{"compound": "HfCu₅Al₄", "space_group": "P4/mmm, No. 123", "method": "r2SCAN meta-GGA", "E_form [eV per atom]": -0.21}
{"compound": "orthorhombic MgSiN₂", "space_group": "Pna2₁, No. 33", "system": "+2.25% equibiaxial strain in (100), other strain components zero", "method": "r2SCAN meta-GGA", "mean nearest-neighbor separation [Å]": 1.844, "minimum first-shell distance around Mg [Å]": 2.097, "longest Mg bond length in the first coordination shell [Å]": 2.173}
{"compound": "ZrTe", "space_group": "P4/nmm, No. 129", "system": "+2.4% equibiaxial strain in (001), other strain components zero", "method": "r²SCAN+D3(BJ)", "remark": "without LO-TO splitting", "maximum zone-center phonon frequency (no LO-TO splitting) [cm-1]": 196}
{"compound": "hexagonal GaN", "method": "HSE06 hybrid DFT", "theoretical min. direct gap [eV]": 3.243, "expt.": "band gap 3.4 eV (2H)"}
{"compound": "MgHgZn3S5", "space_group": "R3m", "method": "SG4", "atomic volume [A^3/atom]": 21.0}
{"compound": "Ca₂ZnAl₆", "space_group": "C2/m, No. 12", "method": "PET-MAD-S 1.6 (machine-learned potential)", "wavenumber of the lowest-lying optical phonon at the Brillouin zone centre (negative if imaginary) [cm-1]": 101.5}
{"compound": "Pt₂CuAl", "space_group": "P4/mmm, No. 123", "method": "r2SCAN meta-GGA", "wavenumber of the lowest-lying optical phonon at the Brillouin zone centre (negative if imaginary) [cm-1]": 96.59}
{"compound": "LaInS2", "space_group": "R-3m", "method": "HSE06 hybrid DFT", "atomic volume [A^3/atom]": 29.1}